- L12 TaCo3 in Pm-3m, at 1.5 GPa: DFT-r2SCAN DOS within ~0.2 eV of EF 0.683 states/eV per atom, mean carrier speed at the Fermi energy 3.016 10⁵ m/s
- PtGe in #62, keeping the NiGe lattice: DFT-PBE DOS within ~0.2 eV of EF 0.214 states/eV per atom